First-principles data

r²SCAN gives RbGd<sub>2</sub>CuSeS<sub>3</sub> (space group Cmcm) an absolute value of eQV_zz/h at the gadolinium nucleus of 96.8 MHz, a highest ν<sub>NQR</sub>(Gd) of 48.8 MHz, an electric field gradient V<sub>zz</sub> at Cu of -1.96 ×10²¹ V/m², an EFG asymmetry parameter η at the Cu site of 0.54, an absolute value of eQV_zz/h at the copper nucleus of 10.4 MHz and a highest ν<sub>NQR</sub>(Cu) of 5.45 MHz.